Simulation summary

Formula, Space group, Case, Functional, Remark, Result
Sc2PTe2, -, "tellurium-site chlorine (Cl_Te) in a sheet, with 12.5% chlorine", r²SCAN+SOC, -, "near-Fermi-level density of states (DOS, window half-width ≈ 0.4 eV) 0.393 states/eV per atom"
ordered Ba0.375Ca0.125Sr0.5Cd, R3m, -, PBEsol, -, "speed of sound (shear waves, polycrystal) 1.435 km s⁻¹; θ_D from elastic constants 140.9 K"
intermetallic TiNi4Cu, F-43m, "copper-site iron (Fe_Cu), substituted fraction x = 1/4", r2SCAN, -, "near-Fermi-level density of states (DOS, window half-width ≈ 0.4 eV) 0.794 states/eV per atom; spin polarization P close to the Fermi level -29.88 %; total spin magnetic moment of the cell 5.806 μ_B; largest local magnetic moment (spin contribution) 3.277 μ_B"
IrB3 (iridium boride), P-6m2, "(11-20) surface plane, film 5.8 angstroms in thickness", HSE06, doubtful: it includes the strain energy of another functional's geometry, surface energy 1.99 J/m²
Cs2Te3, Immm, -, TASK, -, electron effective mass 0.34 mₑ
ordered GeMgS1.5Te0.5, Cm, -, r2SCAN, -, strong-absorption edge at α = 10 × 10⁴ cm⁻¹ 2.007 eV; optical reflectance for 589 nm light 42.02 %; refractive index at 589 nm 4.560; optical extinction coefficient at a wavelength of 589 nm 0.740; refractive index at 193 nm 1.775; optical extinction coefficient at a wavelength of 193 nm 1.976
Mg3VO4 (magnesium vanadium oxide), Pm-3m, "vanadium-site molybdenum (Mo_V), substituted fraction x = 1/4", PBEsol+SOC, -, total spin magnetic moment of the cell 0.960 μ_B; largest local magnetic moment (spin contribution) 2.427 μ_B; magnitude of the largest atomic orbital magnetic moment 0.083 μ_B
CoAl6Ge2 (cobalt aluminum germanide), P31m, "neutral aluminum vacancy (V_Al) (10-fold site), 27 atoms per supercell, pure elements as reference", PET-OMAD-S (machine-learned potential), -, formation energy 1.26 eV